Y₂Si₂O₇ glass, one triplet O2 molecule, guest stationary in the most stable position of one cell, its centre 2.42 Å from the nearest atom of the empty glass, nearest guest–host pair O–O at 2.53 Å
functional: r²SCAN+rVV10
remark: a learned potential made the glass; the search can miss sites where the gas takes an electron or reacts
net molecular charge (Bader): -0.10 e
retained fraction of the free molecule's spin moment, m/m_free: 0.95
separation of the bonded atoms in the molecule: 1.229 Å
displacement of the most displaced atom of the amorphous host: 0.24 Å
strain energy E_strain of the host glass: 0.14 eV

amorphous In-Ga-Zn oxide (In:Ga:Zn = 1:2:1), O atom (bonded to 1 In and 3 Ga at 2.03 to 2.15 Å), defect-free, quenched sample 7
functional: LAK on r²SCAN geometries
remark: such values missed their lab check; a learned potential made the glass
oxygen-17 quadrupolar coupling C_Q: 2.22 MHz

[SiO₂(OH)₂]²⁻ + C₆H₆O₃ ⇌ [SiO₂(C₆H₅O₃)(OH)]²⁻ + H₂O in water, ligand, in any protonation state: maltolate
functional: PBE0-D3(BJ)/SMD//B3LYP-D4 with no outer waters
remark: not checked against measurements, and ωB97M-V/SMD's mean absolute error on binding constants is 9.3 log units
base-10 logarithm of the equilibrium constant at 25 °C: -2.4

Co atom inserted into amorphous Nb₂O₅, +3 charge state, Fermi level at the middle of the gap, averaged over supercells using the most stable site in each
functional: r²SCAN+rVV10 on r²SCAN geometries
remark: not checked against measurements; a learned potential made the glass; the glass settled further in some cells
solution energy referenced to bulk Co: -1.61 eV
solution energy relative to an isolated Co atom: -6.51 eV

adsorbate-free Cu(111), N atom (bonded to C and Mo, and to Cu of the surface) of intact adsorbed Mo(NtBu)2(NMe2)2, surface coverage 0.67 nm⁻²
functional: PBEsol ΔSCF on r²SCAN+rVV10 geometries
remark: its lab check passed, but had no case like this
EB(N 1s) (EF = 0, calibrated to one experimental line): 397.76 eV

gaseous MoO2Cl2(thf), name: dichlorodioxo(tetrahydrofuran)molybdenum
functional: ωB97X-D3(BJ)
stockholder (Hirshfeld) charge on Mo: 0.85 e
q_Hirshfeld of each terminal O on the central Mo: -0.31 e
charge on each chlorine atom by Hirshfeld partitioning: -0.20 e
Hirshfeld charge on the oxolane ligand: 0.16 e

rhombohedral barium titanate, palladium-on-titanium substitution (PdTi)
functional: G0W0 from r²SCAN + r²SCAN relaxation energies
remark: less sure for a partly filled d or f shell; a charge may not be stable; the host's gap is unsure; not converged with the cell's size; not checked against measurements
(0/−1) level relative to the valence band maximum: 2.03 eV

the reaction ScCp3(g) + 5/2 SiH2Cl2(g) → ScSi(s) + 3 CpH(g) + 3/2 SiHCl3(g) + 1/2 HCl(g)
functional: r²SCAN+rVV10//rev-vdW-DF2
remark: this method missed its lab check, putting depositions too far uphill
reaction energy (electronic): 2.03 eV
Gibbs reaction energy at 200 °C, all gases at 1 bar each: 1.02 eV
Gibbs reaction energy at 300 °C, all gases at 1 bar each: 0.79 eV
Gibbs reaction energy at 400 °C, all gases at 1 bar each: 0.58 eV

TiB₂ (titanium diboride) (P6/mmm), zinc interstitial (Znᵢ)
functional: PBEsol on r²SCAN geometries
remark: not checked against measurements; may not be converged with the cell's size; it pushes an atom of B off its site
solution energy of Zn relative to bulk Zn: 8.77 eV

bond scission in a free La(OAc)₃ molecule to form La(OAc)₂ and OAc
functional: B2GP-PLYP-D3(BJ)//ωB97X-D3(BJ)
remark: not checked against measurements
bond dissociation energy D_0: 6.02 eV

(CH₃)₃CNH₂* → CH₃C(CH₂)(CH₃)NH₂* + H* on Ru(0001) precovered with 5.9 Cl/nm², supercell area of 1.02 nm²
functional: harmonic transition-state theory on optB88-vdW//rev-vdW-DF2
remark: the same calculation in rev-vdW-DF2 missed its lab check on clean surfaces' barriers; may be too fast, as any rise to the separated fragments isn't counted
log10 kf(200 °C) in s⁻¹: 3.0
log10 kf(300 °C) in s⁻¹: 4.6
log10 kf(400 °C) in s⁻¹: 5.7

substitutional Cl on one Se site with an adjacent Se vacancy on the opposite side of free-standing monolayer 2H-MoSe₂
functional: r²SCAN+rVV10
remark: such values missed their lab check
(+1/0) level relative to the valence band maximum: 0.46 eV
(+1/0) level's depth below the conduction band minimum: 1.11 eV
(+1/0) transition level referenced to vacuum: -5.12 eV
(0/−1) level relative to the valence band maximum: 1.42 eV
(0/−1) level's depth below the conduction band minimum: 0.15 eV
(0/-1) transition level referenced to vacuum: -4.16 eV

baddeleyite (zirconia), oxygen-niobium pair (Oᵢ–Nb_Zr), lowest formation energy configuration for each q
functional: hybrid DFT (HSE06)
remark: the supercell may bias an open shell's anisotropy; not checked against measurements
change in formation energy per unit tensile biaxial strain in the (001) plane for charge state -2 with the Fermi level at the valence band maximum: 13 meV/%
strain coefficient of the formation energy for uniaxial stress along [100], tension positive, charge state q = -2, EF = VBM: 23 meV/%

the aqueous cleavage of the Si-H bond of Si(SiH3)(OH)2-H (a cluster model of silicon) by HF with H3O⁺, 3 further explicit waters, etchant at 1 mol/L, its parts already together, associative path
functional: PBE0-D3(BJ)/SMD//B3LYP-D4
remark: this method missed its lab check
maximum Gibbs energy rise from the reactants or any minimum to a later transition state at 25 °C: 62.2 kJ mol⁻¹
decadic logarithm of the Eyring–Polanyi rate per bond in s⁻¹ at 25 °C with the pre-formed etchant complex at 1 mol dm⁻³: 1.9

Ga-on-Si substitution near the SiO₂/polar GaN interfaces, N-face (0001̄) GaN/a-SiO₂ interface 2, site 1.3 Å into the SiO₂, bonded to 1 N + 3 O
functional: DFT (r2SCAN)
remark: one site in one model; a metastable level in HSE06; involves a charge at which the stack's own anions bond to each other; the same calculation in HSE06 missed its lab check
(+1/0) charge transition level above the VBM of GaN: 0.79 eV

regular Si–O bond in the interfacial region of HfSiO₄ on Si(001), 0.1 Å into the Si from interface 1, the upper (001) face of Si against HfSiO4, total charge 0, reaction: Si-O + H2 → Si-H + H-O
functional: DFT (r2SCAN)
remark: one path at one site in one model; only H's modes are counted; not checked against measurements
zero-point energy contribution to the forward reaction barrier for hydrogen (¹H): 0.033 eV
zero-point energy contribution to the forward reaction barrier for deuterium: 0.024 eV
zero-point energy correction to the reverse barrier for hydrogen: -0.115 eV
ZPE correction to the reverse activation energy (D): -0.081 eV
ZPE correction to the reaction energy (H): 0.148 eV
ZPE correction to ΔE_rxn with D in place of H: 0.105 eV

Ga vacancy with 2 extra H atoms near the Al₂SiO₅/GaN(0001) interface, 3.5 Å from the Al₂SiO₅/Ga-face GaN(0001) interface (interface 1), on the GaN side
functional: DFT (r2SCAN)
remark: one site in one model; a metastable level in HSE06; includes a wider rearrangement of the stack; an unsure charge correction; the same calculation in HSE06 missed its lab check
(+3/+2) charge transition level above the VBM of GaN: 1.19 eV

amorphous mixed oxide of indium, gallium and zinc in the atomic proportions 3:1:1, O atom (bonded to 2 In and 2 Zn at 1.91 to 2.24 Å), defect-free quenched configuration #8
functional: LAK on r²SCAN geometries
remark: such values missed their lab check; a learned potential made the glass
oxygen-17 quadrupolar coupling C_Q: 2.16 MHz

amorphous mixed oxide of indium, gallium and zinc in the atomic proportions 2:3:1, In atom (bonded to 5 O at 2.01 to 2.58 Å), defect-free quenched configuration #8
functional: LAK on r²SCAN geometries
remark: such values missed their lab check, which had only other elements; a learned potential made the glass
¹¹⁵In NQCC (C_Q): -285 MHz

dissociative step O₂* → 2 O* on the Ir(111) slab precovered to 2.5 Me-amd nm⁻², 1.61 nm² cell, Me-amd: N,N'-dimethylacetamidinate
functional: optB88-vdW//rev-vdW-DF2
remark: the same calculation in rev-vdW-DF2 missed its lab check on clean surfaces' barriers; any barrier to entering the layer is left out
transition-state level on the energy profile, with the gas-phase reactant as zero: -1.94 eV

NiSi₂ (nickel disilicide) (Fm3̄m), indium-on-nickel substitution (InNi)
functional: DFT (r2SCAN)
remark: not checked against measurements
solution energy of In relative to bulk In and bulk Ni: 5.69 eV

AlN (aluminum nitride), vanadium-on-aluminum substitution, charge -1, spin 3/2, about C1 symmetry, nucleus: Al with 4 N at 1.85 to 1.91 Å, 3.03 Å from the atom with the most spin, mean of 2 alike
functional: hybrid DFT (HSE06)
aluminum-27 nuclear quadrupole coupling eQV_zz/h: -2.03 MHz
quadrupolar asymmetry parameter ηQ: 0.66
Voronoi spin population of the atom: 0.005 electrons
s-orbital spin population in the atom's PAW sphere: 0.002 electrons
site-projected net spin of p character (PAW sphere): 0.001 electrons
Nd↑ − Nd↓ in the atom's PAW sphere: 0.001 electrons

interface model of orthorhombic Hf₀.₅Zr₀.₅O₂(100) on a-Al₂O₃, O atom (bonded to 2 Al at 1.85 to 1.94 Å, 1 Hf at 2.29 Å and 1 Zr at 2.34 Å; 2.4 Å from the defect's centre; 0.3 Å into the amorphous Al2O3 from the interface) at an O vacancy (charge 0; at the interface) in a stack
functional: r²SCAN ΔSCF on HSE06 geometries
remark: atoms' shifts narrowly missed their lab check; one small model of the interface; the alloy is an ordered stand-in; includes this model's interface dipole
O 1s XPS shift relative to the mean line of pristine orthorhombic Hf₀.₅Zr₀.₅O₂: 0.28 eV

amorphous In-Ga-Zn oxide (In:Ga:Zn = 2:1:1), O atom (of those within 4 Å) whose 1s level changes most at an O vacancy holding one H (charge -1; with two electrons trapped on metals)
functional: LAK ΔSCF on r²SCAN geometries
remark: not checked against measurements; a learned potential made the glass; without the cell's charged background, about 0.2 eV higher per unit of positive charge; most sites may ionize in a larger cell; some sites aren't minima in HSE06; some sites include a lasting rearrangement of the glass; most sites are probably less stable than at charge +1
ΔBE(O 1s) vs. the defect-free film's O mean, avg. of the 3 sites bonded to 3 In + 1 Zn: -0.37 eV
average O 1s chemical shift for oxygen bonded to 1 In, 1 Ga and 1 Zn (5 sites, relative to the mean oxygen binding energy in the defect-free film): -0.34 eV

gaseous Rh(acac)(C4H6), name: (acetylacetonato)(butadiene)rhodium
functional: binary-encounter-Bethe (BEB) theory on G0W0 levels//ωB97X-D3(BJ)
remark: not checked against measurements
electron-impact TICS at 50 eV: 32.5 Å²
electron-impact TICS at 70 eV: 34.4 Å²
electron-impact TICS at 100 eV: 33.7 Å²
electron-impact TICS at 200 eV: 27.1 Å²
electron-impact TICS at 500 eV: 16.1 Å²
electron-impact TICS at 1000 eV: 9.81 Å²

hexagonal boron nitride, silicon-magnesium pair (SiB–MgB), at the measured lattice, charge +1, spin 1/2, about C1 symmetry, nucleus: B with 3 N at 1.44 to 1.45 Å, 1.44 Å from the atom with the most spin
functional: PBEsol on HSE06 geometries
isotropic hyperfine parameter a for ¹¹B: -9.56 MHz
¹¹B anisotropic hyperfine constant b (A∥ = a + 2b): 4.02 MHz
nuclear quadrupole coupling constant of ¹¹B: 3.39 MHz
Voronoi spin population of the atom: 0.010 electrons

CO₂ on a-HfO₂ with 6.7 F per nm², not dissociated, surface concentration 0.84E14 cm-2
functional: RPBE-D3//r²SCAN+rVV10
remark: not checked against measurements; one small patch, and a learned potential made the glass; the surface is metastable, as it has a lower form; a bond of the surface opens
electronic adsorption energy ΔE_ads, exothermic negative: -0.35 eV

single Ti atom adsorbed on monolayer MoTe₂
functional: r²SCAN+rVV10
shortest distance to an Te atom at the most stable adsorption site: 2.71 Å
vertical distance above the outermost atom of the clean surface, at the minimum-energy site: 1.68 Å
atoms-in-molecules (AIM) charge at the lowest-energy site: 0.88 e
abs(ms) of the adatom from Hirshfeld partitioning, lowest-energy adsorption site: 2.39 Bohr magnetons

gaseous AsOBr3, name: tribromooxoarsenic
functional: G0W0@ωB97X-D3(BJ)//ωB97X-D3(BJ)
binding energy of occupied level 1, counted from the highest, with levels of like energy grouped: 11.1 eV
binding energy of occupied level 2, counted from the highest, with levels of like energy grouped: 11.3 eV
binding energy of occupied level 3, counted from the highest, with levels of like energy grouped: 11.6 eV
binding energy of occupied level 4, counted from the highest, with levels of like energy grouped: 12.1 eV
binding energy of occupied level 5, counted from the highest, with levels of like energy grouped: 12.3 eV
binding energy of occupied level 6, counted from the highest, with levels of like energy grouped: 14.2 eV

F-43m GaAs host with thallium incorporated at 1.56% of the gallium lattice positions (3.4×10²⁰ cm⁻³), neutral dopants on a regular lattice, r2SCAN cell of the dopant-free crystal, SOC off
functional: LAK on r²SCAN geometries
remark: not checked against measurements
rms electron–impurity matrix element times supercell volume at momentum transfer 0.96 Å⁻¹, 0.43 eV from the band edge: 10 eV Å³

amorphous mixed oxide of indium, gallium and zinc in the atomic proportions 4:2:3, O atom (neighbours Ga at 1.85 Å (which has 5 O), Zn at 1.89 Å (4 O), Ga at 1.89 Å (4 O)), defect-free, melt-quenched sample 6, broadened by 1 eV, energy scale aligned to the experimental peak of ZnO
functional: r²SCAN with half a core hole
remark: such values missed their lab check; a learned potential made the glass
oxygen K-edge photoabsorption onset (defined by σ reaching 0.25 Mb): 532.68 eV
normalized first moment of the O K-edge XAS spectrum over 528–548 eV: 539.14 eV
energy position of peak 1 of 2 in the O K-edge X-ray absorption near-edge structure: 535.7 eV
photon energy of O K-edge absorption peak 2 of 2: 538.6 eV

pristine Hf–O bond near the a-HfO₂/a-SiO₂ interface (structural model 2), 0.9 Å into the amorphous HfO2 from interface 1, total charge 0, reaction: Hf-O + H2O → Hf-OH + H-O
functional: RPBE
remark: one path at one site in one model; the bonds that change differ from those named; not checked against measurements
energy difference between final and initial states, E_f − Ei: 0.27 eV